Task: estimate the r2SCAN+U result for Rb2NaFeOF5 in I4mm.
Answer: me* (DOS) 4.4 m_0, effective density of states at the conduction band edge at 300 K 2.3e+20 cm^-3, ΔE to next CB (same spin) 1.36 eV, effective mass (holes) 20 m_0, effective hole mass for density of states calculations 18 m_0 and effective DOS Nv (T = 300 K) 1.9e+21 cm^-3

Q: What does r2SCAN+rVV10 give for GaSnS3 in P2_1?
A: The electric field gradient Vzz at Ga is 3.47 ×10²¹ V/m², the asymmetry parameter η of the Ga EFG tensor is 0.81, the Ga NQCC (absolute value) is 14.3 MHz, the maximum gallium nuclear quadrupole resonance (NQR) frequency is 7.91 MHz, the electric field gradient Vzz at Sn is -3.66 ×10²¹ V/m² and the asymmetry parameter η of the Sn EFG tensor is 0.19.

Task: estimate the r2SCAN+U+rVV10 result for CoOs2F12 in P-1.
Answer: in-plane conduction-band effective mass 16 m_0, me* (DOS) 18 m_0, effective density of states at the conduction band edge at 300 K 1.8e+21 cm^-3, ΔE to next CB (same spin) 0.01 eV, effective mass (holes) 17 m_0 and in-plane effective mass of holes 12 m_0

Q: What does r2SCAN+U give for Mg30NiCoO32 in P4/mmm?
A: The shear modulus μ is 132 GPa, the Young's modulus E is 314 GPa, the transverse contraction ratio is 0.19, the density ρ is 3.79 g/cm3, the bulk modulus (K) is 169 GPa and the universal elastic anisotropy (AU) is 0.14.